{"compound": "SiTe2", "space_group": "I-42d", "method": "r²SCAN+rVV10", "incompressibility [GPa]": 20}
{"compound": "Re4Os2Ir", "space_group": "Cmcm", "method": "DFT-r2SCAN", "incompressibility [GPa]": 406}
{"compound": "Hf₂Nb₂In", "space_group": "P4/nmm", "method": "DFT-PBEsol", "incompressibility [GPa]": 131}
{"compound": "KNa₄LiAlAs₃", "space_group": "P1̄", "method": "DFT-r2SCAN", "incompressibility [GPa]": 23}
{"compound": "Sc₃NbP₄", "space_group": "P6₃/mmc", "method": "DFT-PBEsol", "incompressibility [GPa]": 124}
{"compound": "Tl₂MgNiAl₁₀F₃₆", "space_group": "P1̄", "method": "DFT-r2SCAN", "incompressibility [GPa]": 57}
{"compound": "rhodium phosphate", "space_group": "Imma", "method": "DFT-r2SCAN", "incompressibility [GPa]": 125}
{"compound": "aluminum antimonate", "space_group": "P2₁/c", "method": "DFT-r2SCAN", "incompressibility [GPa]": 215}
{"compound": "Nb₂Mo₂O₁₁", "space_group": "P1̄", "method": "r²SCAN+U", "incompressibility [GPa]": 132}
{"compound": "Mg₈CuAg₇Sb₈", "space_group": "F4̄3m", "method": "r²SCAN+rVV10", "incompressibility [GPa]": 69}
{"compound": "InGa₂N₃", "space_group": "Cc", "method": "r²SCAN+rVV10", "incompressibility [GPa]": 178}
{"compound": "Ba₇PbBe₄Ti₇O₂₆", "space_group": "Cm", "method": "DFT-r2SCAN", "incompressibility [GPa]": 119}
{"compound": "Li9O4", "space_group": "P-31m", "method": "DFT-r2SCAN", "incompressibility [GPa]": 73}
{"compound": "antimony oxychloride", "space_group": "R3̄", "method": "r²SCAN+rVV10", "incompressibility [GPa]": 12}
{"compound": "LiNiH3", "space_group": "Pm-3m", "method": "DFT-PBEsol", "incompressibility [GPa]": 99}
{"compound": "PdAu₄Be₅", "space_group": "P4/mmm", "method": "DFT-r2SCAN", "incompressibility [GPa]": 165}
{"compound": "Ag₃Sc₂V₃O₁₂", "space_group": "Ia3̄d", "method": "DFT-r2SCAN", "incompressibility [GPa]": 95}
{"compound": "PdIr₃O₈", "space_group": "Cmmm", "method": "DFT-r2SCAN", "incompressibility [GPa]": 262}
{"compound": "Hf8C2O", "space_group": "C2/m", "method": "DFT-r2SCAN", "incompressibility [GPa]": 154}
{"compound": "Nb3C2N", "space_group": "P63/mmc", "method": "DFT-r2SCAN", "incompressibility [GPa]": 310}
{"compound": "Sc₄NbV₃Ir₈Sb₈", "space_group": "C2", "method": "DFT-r2SCAN", "incompressibility [GPa]": 161}
{"compound": "zinc diarsenide", "space_group": "Pna2₁", "method": "DFT-r2SCAN", "incompressibility [GPa]": 61, "expt.": "ZnAs2 (P21/c): bulk modulus 56 GPa"}
{"compound": "BaS₈", "space_group": "C2", "method": "DFT-r2SCAN", "incompressibility [GPa]": 15}
{"compound": "RuBeSi", "space_group": "Fdd2", "method": "DFT-r2SCAN", "incompressibility [GPa]": 232}
{"compound": "Hf₅TaMo₄Re₂", "space_group": "Amm2", "method": "DFT-r2SCAN", "incompressibility [GPa]": 199}
{"compound": "sulvanite-type copper tantalum telluride", "method": "DFT-r2SCAN", "incompressibility [GPa]": 34}
{"compound": "TiV₄Al₂C₃", "space_group": "R3̄m", "method": "DFT-r2SCAN", "incompressibility [GPa]": 193}
{"compound": "InGaHf₂N₂Cl₂", "space_group": "P3̄", "method": "DFT-r2SCAN", "incompressibility [GPa]": 34}
{"compound": "Sr5Zr2Ti2NbN10", "space_group": "P4", "method": "r²SCAN+rVV10", "incompressibility [GPa]": 127}
{"compound": "Sn₂TeSe", "space_group": "P2₁", "method": "r²SCAN+rVV10", "incompressibility [GPa]": 27}
{"compound": "Chevrel-phase ThMo₆S₈", "method": "DFT-r2SCAN", "incompressibility [GPa]": 107}
{"compound": "titanium dioxide", "space_group": "C2/m", "method": "DFT-r2SCAN", "incompressibility [GPa]": 98, "expt.": "TiO2 (tetragonal): bulk modulus 206 GPa (293 K, polycrystal average from single-crystal data)"}